DFT results

crystal & symmetry & theory & result \\
\hline
trigonal CaCu2ScSi2 & P-3m1, #164 & r2SCAN & ħω_p (intraband, unscreened) 3.62 eV; lowest principal unscreened plasma frequency 3.03 eV; lowest plasmon energy ħω_pl 14.78 eV; solar-weighted absorptance of an optically thick sample 51 %; visible light transmittance of a 10 nm film 26 %; bandwidth of hyperbolic dispersion 0.12 eV \\
orthorhombic N2OSc3 & Immm, #71 & r2SCAN & ħω_p (intraband, unscreened) 5.22 eV; lowest principal unscreened plasma frequency 5.12 eV; lowest plasmon energy ħω_pl 2.15 eV; energy width of the transparent range above the plasmon 1.13 eV; Q_LSP (−ε′/ε″) at 633 nm 1.9; solar-weighted absorptance of an optically thick sample 39 % \\
tetragonal Cu4In2MnSc & P4/mmm, #123 & r2SCAN & ħω_p (intraband, unscreened) 4.84 eV; lowest principal unscreened plasma frequency 4.49 eV; lowest plasmon energy ħω_pl 13.02 eV; Q_LSP (−ε′/ε″) at 633 nm 0.37; solar-weighted absorptance of an optically thick sample 43 %; visible light transmittance of a 10 nm film 35 % \\
Cu2TaS4 & P-42m & r2SCAN+rVV10 & ħω_p (intraband, unscreened) 1.54 eV; lowest principal unscreened plasma frequency 1.42 eV; lowest plasmon energy ħω_pl 19.40 eV; solar-weighted absorptance of an optically thick sample 79 %; visible light transmittance of a 10 nm film 82 %; bandwidth of hyperbolic dispersion 0.00 eV \\
tetragonal FrKN4 & I41/amd, #141 & r2SCAN & ħω_p (intraband, unscreened) 1.94 eV; lowest principal unscreened plasma frequency 1.08 eV; lowest plasmon energy ħω_pl 2.01 eV; energy width of the transparent range above the plasmon 5.64 eV; mean imaginary part of the interband dielectric function from 800 to 2500 nm 3.5 \\
trigonal FeIrRh & P3m1, #156 & r2SCAN & ħω_p (intraband, unscreened) 5.59 eV; lowest principal unscreened plasma frequency 2.96 eV; Q_LSP (−ε′/ε″) at 633 nm 0.54; solar-weighted absorptance of an optically thick sample 25 %; visible light transmittance of a 10 nm film 13 %; bandwidth of hyperbolic dispersion 0.00 eV \\
orthorhombic Rh2Ti & Cmmm, #65 & r2SCAN & ħω_p (intraband, unscreened) 4.85 eV; lowest principal unscreened plasma frequency 3.75 eV; lowest plasmon energy ħω_pl 9.72 eV; solar-weighted absorptance of an optically thick sample 37 %; visible light transmittance of a 10 nm film 11 %; bandwidth of hyperbolic dispersion 0.00 eV \\
hexagonal Fe3MoSc2 & P63/mmc, #194 & r2SCAN & ħω_p (intraband, unscreened) 2.68 eV; lowest principal unscreened plasma frequency 2.15 eV; lowest plasmon energy ħω_pl 9.58 eV; Q_LSP (−ε′/ε″) at 633 nm 0.11; solar-weighted absorptance of an optically thick sample 40 %; visible light transmittance of a 10 nm film 22 % \\
C14 Ni3SiTa2 & - & r2SCAN & ħω_p (intraband, unscreened) 3.42 eV; lowest principal unscreened plasma frequency 2.82 eV; lowest plasmon energy ħω_pl 21.59 eV; Q_LSP (−ε′/ε″) at 633 nm 0.02; solar-weighted absorptance of an optically thick sample 41 %; visible light transmittance of a 10 nm film 22 % \\
Ni2FeGa & Fm-3m & r2SCAN & ħω_p (intraband, unscreened) 6.43 eV; lowest plasmon energy ħω_pl 15.42 eV; solar-weighted absorptance of an optically thick sample 39 %; visible light transmittance of a 10 nm film 20 %; mean imaginary part of the interband dielectric function from 800 to 2500 nm 10 \\
tetragonal Cu4Ge2Y & P42/mnm, #136 & r2SCAN & ħω_p (intraband, unscreened) 4.00 eV; lowest principal unscreened plasma frequency 3.31 eV; lowest plasmon energy ħω_pl 16.16 eV; Q_LSP (−ε′/ε″) at 633 nm 0.08; solar-weighted absorptance of an optically thick sample 40 %; visible light transmittance of a 10 nm film 29 % \\
tetragonal Cr2Ni9Sn & P4/mmm, #123 & r2SCAN & ħω_p (intraband, unscreened) 2.71 eV; lowest principal unscreened plasma frequency 2.13 eV; lowest plasmon energy ħω_pl 12.82 eV; Q_LSP (−ε′/ε″) at 633 nm 0.41; solar-weighted absorptance of an optically thick sample 34 %; visible light transmittance of a 10 nm film 16 % \\
MoRh5Pt2 & Pbam & r2SCAN & ħω_p (intraband, unscreened) 4.58 eV; lowest principal unscreened plasma frequency 4.11 eV; lowest plasmon energy ħω_pl 9.13 eV; Q_LSP (−ε′/ε″) at 633 nm 0.61; solar-weighted absorptance of an optically thick sample 23 %; visible light transmittance of a 10 nm film 8 % \\
LiIrIn2 & Fm-3m & r2SCAN & ħω_p (intraband, unscreened) 7.05 eV; lowest plasmon energy ħω_pl 12.29 eV; Q_LSP (−ε′/ε″) at 633 nm 0.15; solar-weighted absorptance of an optically thick sample 35 %; visible light transmittance of a 10 nm film 44 %; mean imaginary part of the interband dielectric function from 800 to 2500 nm 15 \\
tetragonal InSn2Y5 & I4/mcm, #140 & r2SCAN & ħω_p (intraband, unscreened) 1.64 eV; lowest principal unscreened plasma frequency 1.53 eV; lowest plasmon energy ħω_pl 13.15 eV; Q_LSP (−ε′/ε″) at 633 nm 0.03; solar-weighted absorptance of an optically thick sample 50 %; visible light transmittance of a 10 nm film 37 % \\
Ca4ScSe5 & I4/mmm & r2SCAN+rVV10 & ħω_p (intraband, unscreened) 2.18 eV; lowest principal unscreened plasma frequency 0.76 eV; lowest plasmon energy ħω_pl 1.07 eV; onset of interband transitions 1.13 eV; energy width of the transparent range above the plasmon 0.07 eV; solar-weighted absorptance of an optically thick sample 78 % \\